Nb2WRuO8 [Cmmm], (010) surface, 3.4 Å film | r²SCAN (remark: doubtful: a missing or small moment may come from starting with too little spin, or none) | electronic DOS in a window of about ±0.2 eV centered on the Fermi energy: 1.085 states/eV per atom